Computed values

PbGaGeH in P3m1 | revPBE | DOS near E_F (about ±0.2 eV): 0.210 states/eV per atom | average band velocity magnitude at E_F: 5.690 10⁵ m/s